Computed values

antipolar Pbca phase of HfO₂ with Ba substituted on 3.12% of the cation sites and 1.56% of the O sites vacant for charge compensation, lattice-matched to the polar phase's (001) plane under -3% biaxial strain, own minimum-energy orientation, cation disorder from a single Hf₃₁BaO₆₃ SQS by r²SCAN+rVV10 => mean q_B(Ba) 1.53 e, mean q_B(Hf) 2.72 e, mean q_B(O) -1.36 e
Ba-doped, O-deficient tetragonal ZrO₂ (P42/nmc) with Ba on 3.12% of cation sites and compensating vacancies on 1.56% of O sites, lattice-matched to the polar phase's (111) plane under +1% biaxial strain, own minimum-energy orientation, cation disorder from a single Zr₃₁BaO₆₃ SQS by r²SCAN+rVV10 (remark: the tetragonal cell is distorted, and is tetragonal only on average) => mean q_B(Ba) 1.54 e, mean q_B(Zr) 2.69 e, mean q_B(O) -1.35 e
Ba-doped, O-deficient tetragonal ZrO₂ (P42/nmc) with Ba on 6.25% of cation sites and compensating vacancies on 3.12% of O sites, lattice-matched to the polar phase's (001) plane under 0% biaxial strain, own minimum-energy orientation, cation disorder from a single Zr₃₀Ba₂O₆₂ SQS by r²SCAN+rVV10 (remark: the tetragonal cell is distorted, and is tetragonal only on average) => mean q_B(Ba) 1.55 e, mean q_B(Zr) 2.68 e, mean q_B(O) -1.35 e
Ba-doped, O-deficient tetragonal ZrO₂ (P42/nmc) with Ba on 9.38% of cation sites and compensating vacancies on 4.69% of O sites, σ = 0, single SQS configuration, Zr₂₉Ba₃O₆₁ by r²SCAN+rVV10 (remark: the tetragonal cell is distorted, and is tetragonal only on average) => mean q_B(Ba) 1.54 e, mean q_B(Zr) 2.68 e, mean q_B(O) -1.35 e